{"compound": "Li5Ba6Cu5MgGe4Si2S24", "space_group": "P1", "system": "P on S's site", "method": "the study of a defect (r2SCAN, against HSE06's band edges)", "photon energy at the acceptor emission maximum [eV]": 1.14, "formation energy of the defect with the Fermi level at mid-gap, under growth conditions that favour it [eV]": 1.22}
{"compound": "AlPaO4 (aluminum protactinium oxide)", "space_group": "I41/amd", "system": "N substituting for O (N_O)", "method": "the study of a defect (r2SCAN, against HSE06's band edges)", "photon energy at the acceptor emission maximum [eV]": 1.50, "formation energy of the defect with the Fermi level at mid-gap, under growth conditions that favour it [eV]": 2.24}